With PBEsol, we obtain for Y2AgAuTi4O12 (space group Pm) an average distance from Au to its 3 nearest neighbors of 2.231 Å and an average distance from Ag to its 3 nearest neighbors of 2.264 Å.